Calculated properties

Compound & Space group & Theory & Energy of mixing ΔE_mix (reference states: Be2Ge2PSbAs2 and Be2Si2PSbAs2, both in space group P1) [meV per atom] \\
\hline
ordered BeSi0.75Ge0.25P0.5Sb0.5As & P1 & DFT (PBEsol) & -1.424 \\